compound; symmetry; system; method; coherence (tunnelling) conductivity normalised to total κ_L at 300 K (BTE, MLIP force constants) [%]; fraction of the scattering of heat-carrying phonons arising from four-phonon (4ph) processes at 300 K in a Boltzmann transport calculation with a machine learning interatomic potential (MLIP) [%]; thermal-conductivity-weighted median phonon mean free path at 300 K from the BTE with a machine-learning interatomic potential [nm]
monoclinic Na₃AgHf₂O₆; C2/m; temperature: 300; Boltzmann equation in PET-MAD, on a structure that the potential relaxed and DFT didn't; 22; 17; 6.0